DFT results

## CaMg2Cu9 in P63/mmc
DFT (r2SCAN) results
width of the photon-energy range with indefinite permittivity: 0.00 eV
C* (CIE L*C*h): 7
CIELAB lightness: 87
a* (redness/greenness): 3
CIELAB b*: 7
smallest principal plasma frequency ħω_p: 4.51 eV